Formula & System & Functional & Length of the developing aluminum–fluorine bond [angstrom] & MBO of the forming Al–F bond \\
\hline
transition state for the gas-phase ligand-exchange reaction Mo(CH3)2F4 + Al(CH3)3 → Mo(CH3)3F3 + Al(CH3)2F & singlet path & ωB97X-D3(BJ) & 1.89 & 0.41 \\